Computed values

DFT-HSE06 predicts that a nitrogen vacancy defect paired with a gallium-for-aluminum substitution in aluminum nitride (charge 0, spin 1/2, about C1 symmetry, nucleus: N with 4 Al at 1.87 to 1.89 Å, 4.44 Å from the atom with the most spin) has an isotropic ¹⁴N hyperfine coupling a of 17.5 MHz, an axial ¹⁴N hyperfine coupling b (A∥ = a + 2b) of 1.83 MHz, a quadrupole coupling eQVzz/h of ¹⁴N of 0.15 MHz, a field-gradient asymmetry η of 0.22, a net spin on the atom (in its Voronoi cell) of 0.041 electrons and a net s spin on the atom (in its PAW sphere) of 0.006 electrons.
PBEsol on HSE06 geometries predicts that a beryllium-for-boron substitution paired with a beryllium-for-boron substitution in boron nitride in F4̄3m (charge -1, spin 1/2, about C2v symmetry, nucleus: N with 4 B at 1.55 to 1.57 Å, 2.47 Å from the atom with the most spin, mean of 4 alike) has an isotropic ¹⁴N hyperfine coupling a of 1.27 MHz, an axial ¹⁴N hyperfine coupling b (A∥ = a + 2b) of 1.64 MHz, a quadrupole coupling eQVzz/h of ¹⁴N of 0.22 MHz and a net spin on the atom (in its Voronoi cell) of 0.025 electrons.
DFT-HSE06 gives a lithium-for-gallium substitution paired with an iron-for-gallium substitution in gallium nitride (charge 0, spin 5/2, about C1 symmetry, nucleus: N with 1 Fe at 1.85 Å, 2 Ga at 1.95 to 1.96 Å and 1 Li at 2.15 Å, 1.85 Å from the atom with the most spin) (remark: the ground state is unsure; may be spin-contaminated) an isotropic ¹⁴N hyperfine coupling a of 2.11 MHz, an axial ¹⁴N hyperfine coupling b (A∥ = a + 2b) of -5.12 MHz, a quadrupole coupling eQVzz/h of ¹⁴N of 3.71 MHz, a field-gradient asymmetry η of 0.32, a net spin on the atom (in its Voronoi cell) of -0.310 electrons and a net s spin on the atom (in its PAW sphere) of -0.002 electrons.